Computed values

Crystal & Symmetry & System & Functional & Remark & Result \\
\hline
TiBr4 adsorbed on Al-terminated γ-TiAl(110) precovered with 8.8 CH3 per nm² & - & 1.37 nm² cell & rev-vdW-DF2 & the surface itself rearranges; the layer rearranges into a lower form than its reference; the search may have missed a lower arrangement of the layer; may include a further rebuilding of the surface; the layer is metastable & q$_{Bader}$(ads) -0.27 e; ΔΦ$_{ads}$ 0.44 eV; upper end of the adsorbate's harmonic vibrational spectrum 376 cm^-1 \\
Si2N2O & Cmc21 & interstitial Fe, in the lowest form on its migration path & r2SCAN meta-GGA & the supercell may bias an open shell's anisotropy; not checked against measurements & lowest eigenvalue of the elastic dipole tensor in charge state +2, with the Fermi level at the VBM (positive for lattice expansion) -12.5 eV; elastic dipole P$_{mid}$ (intermediate eigenvalue, positive for outward expansion of the crystal), charge +2, E$_{F}$ = VBM -11.0 eV; largest principal elastic dipole component, q = +2, Fermi level referenced to and set at the VBM (positive sign for lattice dilation) -7.6 eV \\
amorphous indium gallium zinc oxide with an atomic ratio of In:Ga:Zn = 2:3:1 & - & Zn atom (bonded to 4 O; 3.20 Å from the defect) at an O vacancy with one H 2.5 Å away (charge -1; as H on metal; the missing O was bonded to 2 Ga and 1 Zn; the metals nearest to the vacant site are Ga at 1.4 Å, Zn at 1.6 Å, Ga at 2.9 Å, Ga at 3.4 Å and Zn at 3.4 Å) & LAK on r2SCAN geometries & such values missed their lab check; a learned potential made the glass; metals trap two of the electrons, and in HSE06 such forms are almost never as stable as charge +1 & C_Q(⁶⁷Zn) -35.7 MHz \\
clean Al(111) & - & ordered monolayer of the phosphonic acid C4H11O3P (R-PO(OH)2 → RPO3* + H2, R = butyl) & r2SCAN+rVV10 on rev-vdW-DF2 geometries & not checked against measurements; a thicker slab binds a little more weakly; a small difference, which magnifies errors & reaction energy per additional molecule as coverage goes from 3.63 to 4.15 nm⁻² (negative if favourable) -3.6 eV \\
bare Ir(111) & - & ordered monolayer of the amine C6H7N (R-NH2 → RNH2*, R = phenyl), 5.24 molecules per nm², 2 per cell & r2SCAN+rVV10 on rev-vdW-DF2 geometries & not checked against measurements & substrate work function before coating 5.65 eV \\
amorphous InGaZnO$_{4}$ generated with a cooling rate of 270 K/ps & - & Ga atom (bonded to 4 O; 3.21 Å from the defect) at interstitial H (charge +1; as a hydroxyl; nearest metals Zn at 2.6 Å, In at 2.6 Å, In at 2.7 Å, Zn at 2.9 Å and Ga at 3.2 Å) & LAK on r2SCAN geometries & such values missed their lab check; a learned potential made the glass; includes a lasting rearrangement of the glass & ⁷¹Ga quadrupolar coupling constant C_Q 11.4 MHz \\
tetragonal tungsten silicide WSi$_{2}$ & #139 & Bi diffusion via vacancies, substitutional on the Si site, paired with V_Si & r2SCAN meta-GGA & this method missed its lab check; may not be converged with the cell's size & activation energy of diffusion at a fixed vacancy concentration -0.16 eV \\
bare hexagonal La$_{2}$O$_{3}$(0001) & - & ordered monolayer of the thiol C18H38S (R-SH → RS* + H*, R = octadecyl, H* on a surface anion), packing density 2.99 molecules/nm², 2 per supercell & r2SCAN+rVV10 on rev-vdW-DF2 geometries & not checked against measurements; includes a rearrangement of the surface & ΔE$_{rxn}$ per molecule (vs uncoated surface + gas, negative if favourable) -2.76 eV \\
In$_{2}$O$_{3}$ in the amorphous state & - & In atom (bonded to 4 O and 1 H; to 5 O without the defect; 2.08 Å from the defect) at an O vacancy holding one H (charge +1; as H on metal; the missing O was bonded to 4 In; nearest metals In at 2.2 Å, In at 2.3 Å, In at 2.3 Å, In at 2.6 Å and In at 3.9 Å) & r2SCAN meta-GGA & not checked against measurements; a learned potential made the glass; without the cell's charged background, about 0.2 eV higher per unit of positive charge; with the core hole its sign may differ & In 1s BE shift (initial state only) vs. mean In BE of the defect-free film 0.12 eV; In 1s binding energy shift in the initial-state approximation, relative to the same atom without the defect 0.40 eV \\
SiBrCl$_{2}$* → SiCl$_{2}$* + Br* on the Sc/Si-terminated ScSi(010) surface (lattice constants c < a < b) & - & - & RPBE//rev-vdW-DF2 & - & activation energy from the adsorbed reactant 0.06 eV \\
gallium nitride GaN & - & interstitial Ta atom, total magnetization (μB): 1 for q = +4, 0 for q = +3, metastable minimum for q = +3 & HISS & the same atoms are lower as another defect; an unsure charge correction; such values missed their lab check & classical (Franck-Condon) emission energy for radiative electron capture at charge +4 1.28 eV; vertical defect-to-conduction-band transition energy, initial charge +3 4.04 eV; vertical excitation energy from the VBM to the defect level, initial charge state +4 2.78 eV \\
initially bare β-Si3N4(10-10), after adsorbing 4.5 HBr per nm² & - & reaction HBr(g) → HBr(surface, split or whole), 1.32 nm² cell & r2SCAN+rVV10 & not checked against measurements; a rebuilt layer, which a real surface needn't reach & mean energy change of the reaction on going from zero to this coverage -3.67 eV; avg. reaction energy, initial coverage 3.0 nm⁻², final coverage as stated -2.57 eV \\
monoclinic HfO$_{2}$ & #14 & W on the Hf site paired with Al on the Hf site, minimum-energy configuration at every charge state & r2SCAN meta-GGA & the supercell may bias an open shell's anisotropy; not checked against measurements & algebraically smallest eigenvalue of P$_{ij}$, the elastic dipole tensor, in the 0 charge state (positive if the crystal expands) -24.4 eV; intermediate principal elastic dipole component, charge 0 (sign convention: positive = expansive) -10.6 eV; largest principal value of the elastic dipole tensor in charge state 0 (positive for lattice expansion) -5.7 eV \\
transition state of the gas-phase ligand exchange Pt(acac)2 + SiCl4 → Pt(acac)Cl + SiCl3OC(CH3)(CHC(CH3)(O)) & - & singlet path, step 1 of 2; acac: acetylacetonate & ωB97X-D3(BJ) & - & distance between the Si and O atoms that become bonded in the reaction 1.86 Å; Mayer bond order for the silicon–oxygen bond established in the course of the reaction 0.66 \\
gaseous MnCp(CO)(NH3) & - & name: ammine(carbonyl)(cyclopentadienyl)manganese & ωB97X-D3(BJ) & a ground state's spin is unsure & ZPVE 3.577 eV \\
zinc-blende SiGe & #216 & Co on the Si site, an ordered alloy, charge 0, spin 1/2, about C3v symmetry, nucleus: Si with 4 Ge at 2.39 to 2.40 Å, 7.84 Å from the atom with the most spin, mean of 3 alike & r2SCAN on HSE06 geometries & may be spin-contaminated & Voronoi spin population of the atom 0.005 electrons \\
amorphous indium gallium zinc oxide with an atomic ratio of In:Ga:Zn = 3:1:1 & - & O atom (bonded to 3 In and 1 Zn; 3.73 Å from the defect) at an O vacancy holding one H (charge -1; as H on metal; the missing O was bonded to 2 In and 2 Zn; nearest metals Zn at 1.8 Å, Zn at 1.9 Å, In at 2.1 Å, In at 2.6 Å and Zn at 3.7 Å) & r2SCAN meta-GGA & not checked against measurements; a learned potential made the glass; it may ionize in a larger cell; metals trap two of the electrons, and in HSE06 such forms are almost never as stable as charge +1; without the cell's charged background, about 0.2 eV higher per unit of positive charge; with the core hole its sign may differ & O 1s BE shift (initial state only) vs. mean O BE of the defect-free film 0.04 eV; O 1s binding energy shift in the initial-state approximation, relative to the same atom without the defect 0.08 eV \\
Cl atom transfer from adsorbed Al(CH$_{2}$CHCH$_{2}$)Cl to the Al-terminated NiAl(100) surface, leaving Al(CH$_{2}$CHCH$_{2}$)* & - & - & harmonic transition-state theory on rev-vdW-DF2 & this method missed its lab check on barriers & decadic logarithm of the forward rate coefficient in s⁻¹ at 200 °C 9.6; decadic logarithm of the forward rate coefficient in s⁻¹ at 300 °C 10.1; decadic logarithm of the forward rate coefficient in s⁻¹ at 400 °C 10.5; log10(k$_{rev}$/s⁻¹) at 300 °C, per site at unit coverages 8.5 \\
SiI$_{2}$CH$_{3}$ on Si-terminated Mo$_{5}$Si$_{3}$(110) & - & - & optB88-vdW//rev-vdW-DF2 & the same calculation in rev-vdW-DF2 missed its lab check; some starts fell apart, so it may be short-lived & formation energy (gas-phase reference states: CH$_{4}$, SiH$_{4}$, HI, H$_{2}$) -2.61 eV \\
pristine Cu(110) after an uptake of 8.4 N atoms nm⁻² & - & recoil ejection of N from the surface, outward normal impulse on an outermost nitrogen atom bound to the surface via 4 copper neighbors, 0.72 nm² simulation cell at 0 K & r2SCAN meta-GGA & - & mean N–Cu anchoring bond length, pre-kick 1.82 Å; Bader charge on the kicked N atom before the kick -1.11 e; average Bader charge on the bonded Cu neighbours prior to recoil 0.51 e \\
a regular Si-N bond near the interface of Si3N4 on Si(001) & - & 1.7 Å into the amorphous Si3N4 from interface 2, total charge 0, reaction: among the atoms of Si-N + H2, a step that breaks H-H and forms Si-H and N-H & HISS & one path at one site in one model; not checked against measurements & reaction energy (negative = exothermic) 1.42 eV \\
aluminum nitride AlN & - & Y on the Al site paired with Sc on the Al site, charge -1, spin 1/2, about C1 symmetry, nucleus: Al with 4 N at 1.83 to 1.91 Å, 3.13 Å from the atom with the most spin & HSE06 hybrid DFT & the isotropic part lacks core polarization & aluminum-27 A-tensor principal value closest to zero 18.5 MHz; ²⁷Al principal hyperfine constant A$_{ii}$ (middle in magnitude) 19.0 MHz; largest-magnitude principal component of A(²⁷Al) 21.5 MHz \\
atomic Cl on the (110) facet of CoAl terminated by both Al and Co, precovered with 6.6 CH$_{3}$ per square nanometre & - & periodic surface cell of 0.91 square nanometres & rev-vdW-DF2 & this method missed its lab check on clean surfaces & energy of adsorption (negative = exothermic) -3.16 eV; ΔE$_{ads}$ relative to the clean surface (positive = weaker adsorption) 0.66 eV \\
O vacancy near the monoclinic-HfO$_{2}$(001)/amorphous-SiO$_{2}$ interface & - & located in the monoclinic-phase HfO$_{2}$, 0.7 Å off interface #1 & HISS & one site in one model; a metastable level in HSE06; the defect moves or rebonds away from this site; the same calculation in HSE06 missed its lab check & height of the +2/+1 charge-state transition level above the valence band maximum of monoclinic HfO$_{2}$ 5.40 eV \\
a-InGaO (In:Ga = 2:1) & - & O atom (neighbours Ga at 1.95 Å (which has 4 O), In at 2.23 Å (6 O), In at 2.24 Å (5 O), In at 2.35 Å (6 O); 2.42 Å from the defect) at an O vacancy (charge 0; the missing O was bonded to 2 In and 1 Ga; nearest metals In at 1.9 Å, In at 2.1 Å, Ga at 2.2 Å, In at 3.6 Å and In at 3.6 Å) & HSE06 on r2SCAN geometries & such values missed their lab check; a learned potential made the glass; it may ionize in a larger cell & ¹⁷O NMR quadrupolar coupling parameter C_Q -2.46 MHz; quadrupolar asymmetry parameter η$_{Q}$ 0.84 \\
the gas-phase protolysis SiI3OCH3 + HI → SiI4 + CH3OH & - & - & ωB97X-D3(BJ) & - & entropy of activation at 298 K and 1 bar (singlet pathway, from separated reactants) -162.1 J/(mol K); zero-point energy correction to the activation enthalpy from separated reactants (singlet pathway) 12.8 kJ/mol \\
gallium arsenide GaAs & - & interstitial H atom paired with Sn on the Ga site, charge +1, spin 1/2, about C3v symmetry, nucleus: Ga with 4 As at 2.45 to 2.47 Å, 4.09 Å from the atom with the most spin, mean of 3 alike & r2SCAN on HSE06 geometries & this charge is never the stable one; the isotropic part lacks core polarization; in a test radical the isotropic part was over 25% off the all-electron value & gallium-69 contact hyperfine constant 21.3 MHz; ⁶⁹Ga anisotropic hyperfine parameter b (A∥ = a + 2b) 5.94 MHz \\
(2×1)-reconstructed Si(100) surface with each dimer capped by one OH and one H and all OH on the same side of the row & - & those unreacted Si-H bonds that were held in place (4 per cell) around the step O-H* + Hf(NEtMe)4 → O-Hf(NEtMe)3* + HNEtMe, slab model with a cell area of 1.2 nm² & finite-field PBEsol & not checked against measurements; the product may have lower forms; each bond is taken as a local mode & summed IR stretch intensity (after the step, E ⊥ surface) 50 km/mol \\
isolated Zr atom on the clean (10$\bar{1}$0) surface of wurtzite-phase ZnO & - & - & HSE06//r2SCAN+rVV10 & the same calculation in r2SCAN+rVV10 missed its lab check on barriers; the adatom is metastable, as it's lower once it enters or rearranges the surface; it may sink or react before it hops; the program warned about an electronic state & hopping barrier along the easiest diffusion direction 0.989 eV \\
sapphire (Al$_{2}$O$_{3}$) & - & C on the O site paired with C on the O site, minimum-energy configuration at every charge state & HSE06 hybrid DFT & the supercell may bias an open shell's anisotropy; not checked against measurements & CTL (+1/0) referenced to the valence band edge, cell volume changed hydrostatically by -1.5% 4.085 eV; CTL (+1/0) referenced to the valence band edge, cell volume changed hydrostatically by +1.5% 4.139 eV; defect level E(+1/0) − E$_{v}$, (001) biaxial strain of -2% 4.131 eV; (+1/0) charge transition level above the VBM at -1% strain under uniaxial stress along [100], most favorable defect orientation 4.083 eV; (+1/0) charge transition level above the VBM at +1% strain under uniaxial stress along [100], most favorable defect orientation 4.053 eV \\
clean Ru(0001) & - & band of the bend of CH bonded to two C and Co (mixed with the C-C stretch of CH bonded to two C and Co; the highest in wavenumber of 6 such; 2 modes per cell) at the reacting site after the step CoCp(CO)2 → Co(C5H5)(CO)* + CO*, slab model with a cell area of 1.0 nm² & r2SCAN+rVV10 & the product may have lower forms & fraction of the band's vibrational character from the assigned motion 61 % \\
reaction Al(C2H5)(EtCp)* → Al(C2H5)* + (EtCp)* on Al/Ru-terminated RuAl(110) & - & - & harmonic transition-state theory on r2SCAN+rVV10//rev-vdW-DF2 & the same calculation in rev-vdW-DF2 missed its lab check on barriers; the slab's lower magnetic state isn't used & log10(k$_{rev}$/s⁻¹) at 300 °C, per site at unit coverages 5.1 \\